DFT results

Formula  System  Method  Remark  XPS chemical shift of Zr 3d5/2 from the substrate component [eV]
OH-terminated m-ZrO₂(1̄11) (4.5 bridging OH nm⁻²)  surface Zr atom (bonded to 6 O, and to N of the adsorbate; 1.5 Å below the adsorbate-free surface's top heavy atom; one of 2 alike) beside the adsorbed product of the step O-Zr(C5H5)(NMe2)2* + O3 → O-Zr(NMe2)2(C5H5O3)* (earlier: ZrCp(NMe2)3 binds at O-H and loses NMe2 as HNMe2), at a coverage of 0.75/nm²  PBEsol ΔSCF on r2SCAN+rVV10 geometries  its lab check passed, but had no case like this; the product may have lower forms; less sure for a transition metal in a compound  -0.10